First-principles data

DFT-PBEsol predicts that CoPtGeSi (P2₁) has an average DOS within approximately ±0.2 eV of the Fermi level of 0.377 states/eV per atom.
DFT (r2SCAN) gives the (010) surface of ZnSnAsP (Cc) (12.2 Å film) a calculated bandgap energy of 0.77 eV.